DFT results

hybrid DFT (HSE06) predicts that P_ad on free-standing ML 2H-WSe$_2$ (remark: the same atoms are lower as another defect; such sites, shapes and spins missed their lab check) has a height of the P atom above the sheet's outer atomic plane (charge 0) of 2.14 Å, a Bader charge of the P atom (charge 0) of 0.00 e, a net spin moment (charge -1) of 0.0 μB, a distance from the P atom to its nearest neighbour, Se (charge -1) of 2.11 Å, a height of the P atom above the sheet's outer atomic plane (charge -1) of 2.10 Å and a Bader charge of the P atom (charge -1) of -0.15 e.